ordered FeAsTe0.5Se0.5 (space group P-1, no. 2); DFT (r2SCAN) (remark: doubtful); hole mass (harmonic mean over directions) 1.330 m_e
YLuGe2O7 (space group C2); DFT-PBEsol; hole mass (harmonic mean over directions) 2.086 m_e
C8H8BrNO2 (space group P21, no. 4), shear strain of +2.25% between the [100] and [010] directions; rVV10 (remark: doubtful: the cell isn't fully relaxed); hole mass (harmonic mean over directions) 8.776 m_e; energy relative to the unstrained cell 0.110 meV/atom; shear stress 0.141 GPa
Y2CdS4 (space group Fd-3m, no. 227), keeping the Sc2CdS4 lattice; DFT (LDA); hole mass (harmonic mean over directions) 0.412 m_e
Na2CN2 (space group C2/m, no. 12), +2% (001) biaxial strain, out-of-plane dimension fixed; DFT-PBEsol; hole mass (harmonic mean over directions) 2.488 m_e; energy relative to the unstrained cell 2.824 meV/atom; mean in-plane stress, positive in tension 1.846 GPa
YAl2GaN4 (space group Cmmm, no. 65); DFT-PBEsol; hole mass (harmonic mean over directions) 0.598 m_e; shear modulus (Hill average) 120.3 GPa; Young's modulus (Hill average) 304.3 GPa; Poisson's ratio (Hill average) 0.265; longitudinal speed of sound in a polycrystal 8.312 km/s
ordered YGa0.5Al0.5N2 (space group C2/m, no. 12), +1% strain applied along the [010] axis; TASK; hole mass (harmonic mean over directions) 0.606 m_e
ilmenite-type ZnSiO3, +2.4% strain applied along the [0001] axis; DFT-PBEsol (remark: doubtful); hole mass (harmonic mean over directions) 2.967 m_e
Fr2NiF6 (space group Fm-3m), +1.5% biaxial strain in the (001) plane; BEEF-vdW; hole mass (harmonic mean over directions) 4.143 m_e
NaZnAs (space group P63/mmc, no. 194); DFT (r2SCAN); hole mass (harmonic mean over directions) 0.150 m_e
ordered As2S1.5Te1.5 (space group Cm, no. 8); rev-vdW-DF2; hole mass (harmonic mean over directions) 0.296 m_e
Ag2HgSiSe4 (space group Pmn21); DFT (r2SCAN); hole mass (harmonic mean over directions) 0.707 m_e